Task: estimate the r²SCAN+rVV10 result for the etch step (*NH)(*O)2SiF + HF(g) + H2O(g) → (*NH)(*O)SiF2 + *OH + H2O(g) (HF breaking the Si-O back bond, with H2O as the proton's relay; NH in place of one of the site's O neighbours) on SiO2(101) surface in the α-cristobalite phase with a silanol number of 4.9 OH/nm² (single silanols) (1.63 nm² supercell) (remark: this method missed its lab check on barriers; a better way to the gas may need less).
Answer: overall barrier (largest rise from any state to a later one, desorption included) 1.42 eV